Computed values

Within HSE06, ordered Hf0.5Ti0.5IrNi2Ge2 (space group I4mm) (remark: doubtful: the cell and its end members may not have kept one structure) is found to have a mixing energy relative to TiIrNi2Ge2 and HfIrNi2Ge2 in the P4mm structure of 4.155 meV atom⁻¹.